| Compound | Symmetry | Functional | ¹²¹Sb quadrupole coupling constant [mm/s] |
|---|---|---|---|
| double perovskite InCs2SbCl6 | - | DFT-r2SCAN | 0.00 |
| CsSb(SO4)2 | P-3 | DFT-r2SCAN | 0.44 |